Calculated properties

Mg2Hg4Se5S (P1) by optB88-vdW (remark: doubtful: it includes the strain energy of another functional's geometry) -> energy of mixing from MgHg2S3 and MgHg2Se3 in the Cm structure 3.567 meV/atom